formula  case  theory  remark  result
Mo(110) (clean surface)  surface Mo atom (bonded to 10 Mo, and to C and Ga of the adsorbate; 0.1 Å above the adsorbate-free surface's top heavy atom; one of 2 alike) beside the adsorbed product of the step GaMe3 → GaMe2* + Me*, adsorbed at an areal density of 0.89/nm²  RPBE ΔSCF on r2SCAN+rVV10 geometries  its lab check passed, but had no case like this; the product may have lower forms  binding energy of the Mo 3d5/2 photoemission line (zero at the Fermi level, calibrated using one measured line) 227.78 eV; binding energy offset of the molybdenum 3d5/2 photoemission peak from the substrate's own peak -0.12 eV
TiN(111) with a mixed O/OH termination (O:OH = 2:1) filling all sites of the next N layer  Mo atom (in ClMoO2; bonded to 2 O and Cl, and to O of the surface) of the adsorbed product of the step O-H* + MoO2Cl2 → O-MoO2Cl* + HCl, adsorbed at an areal density of 1.08/nm²  PBEsol ΔSCF on r2SCAN+rVV10 geometries  its lab check passed, but had no case like this; an idealized termination; its calibration, in a metal, may not carry over; the product may have lower forms; less sure for a transition metal in a compound  binding energy of the Mo 3d5/2 photoemission line (zero at the Fermi level, calibrated using one measured line) 230.29 eV
bare W(110)  Mo atom (bonded to 6 C) of intact adsorbed Mo(CO)6, coverage 0.88 per nm²  r2SCAN ΔSCF on r2SCAN+rVV10 geometries  its lab check passed, but had no case like this; its calibration, in a metal, may not carry over; at best metastable, as a reacted form is lower; less sure for a transition metal in a compound  binding energy of the Mo 3d5/2 photoemission line (zero at the Fermi level, calibrated using one measured line) 227.89 eV
Pt(111) (clean surface)  Mo atom (in MoO2; bonded to 2 O, and to 4 Pt of the surface) of the adsorbed product of the step MoO2Cl* → MoO2* + Cl* (earlier: MoO2Cl2 dissociates at its bond to Cl), adsorbed at an areal density of 0.94/nm²  PBEsol ΔSCF on r2SCAN+rVV10 geometries  its lab check passed, but had no case like this; the program warned about the relaxation's electronic state; its calibration, in a metal, may not carry over; the product may have lower forms; less sure for a transition metal in a compound  binding energy of the Mo 3d5/2 photoemission line (zero at the Fermi level, calibrated using one measured line) 229.12 eV
Ir(111) (clean surface)  Mo atom (bonded to 2 O and 2 Cl, and to 2 Ir of the surface) of intact adsorbed MoO2Cl2, adsorbed at an areal density of 0.98/nm²  PBEsol ΔSCF on r2SCAN+rVV10 geometries  its lab check passed, but had no case like this; partly dissociated, with a bond stretched by over 18%; its calibration, in a metal, may not carry over; at best metastable, as a reacted form is lower; less sure for a transition metal in a compound  binding energy of the Mo 3d5/2 photoemission line (zero at the Fermi level, calibrated using one measured line) 229.39 eV
amorphous SiO2 with 4.1 OH per nm²  Mo atom (in Cl2MoO; bonded to O and 2 Cl, and to 2 O of the surface) of the adsorbed product of the step O-H* + O-MoOCl3* → (O)2MoOCl2* + HCl (earlier: MoOCl4 binds at O-H and loses Cl as HCl), coverage 0.69 per nm²  r2SCAN ΔSCF on r2SCAN+rVV10 geometries  its lab check passed, but had no case like this; one small patch, and a learned potential made the glass; the surface is metastable, as it has a lower form; its calibration, in a metal, may not carry over; the product may have lower forms; less sure, as electrons probably drifted into a level that the hole pulls down; functionals disagree widely; less sure for a transition metal in a compound  molybdenum 3d5/2 ionisation energy referred to the adsorbate-free surface's vacuum level after calibration against a single measured line 239.43 eV
a-Si3N4 with 4.3 NH2 sites and 4.3 NH sites per nm² of surface  Mo atom (in C6MoO6; bonded to 6 C) of reacted Mo(CO)6 (turned into C6H2MoNO6 (with NH2 from the slab, on Si)), adsorbed at an areal density of 0.86/nm²  r2SCAN ΔSCF on r2SCAN+rVV10 geometries  its lab check passed, but had no case like this; one small patch, and a learned potential made the glass; the surface is metastable, as it has a lower form; its calibration, in a metal, may not carry over; other products may be lower; less sure for a transition metal in a compound  molybdenum 3d5/2 ionisation energy referred to the adsorbate-free surface's vacuum level after calibration against a single measured line 232.08 eV